Crystal; Symmetry; Functional; Remark; Result
intermetallic Sc2Ir3Zn; P-3m1; r²SCAN; -; formation energy -0.8 eV/atom
TeOH2; Pca21; rVV10; -; lowest optical phonon frequency at Γ (imaginary shown as negative) 56.63 cm^-1
AgMgZnGaS4; I-4; GGA-PBEsol; -; "reciprocal of the direction-averaged inverse hole effective mass 0.554 m_0; shear modulus (VRH average) 23.23 GPa; VRH-averaged elastic modulus E 62.72 GPa; highest zone-center phonon frequency of the computed cell 352.1 cm^-1; enthalpy of mixing ΔH_mix from the I-42m end members AgZn2GaS4 and AgMg2GaS4 -0.409 meV per atom; νH 0.350"
ordered Ga0.5Al0.5P; P3m1; PET-OMAD-S (machine-learned potential); without LO-TO splitting; highest-frequency Γ mode without LO–TO splitting 430 cm^-1